Formula; Symmetry; Functional; Calculated energy gap [eV]
monoclinic W2P3; No. 12; r²SCAN; 0.00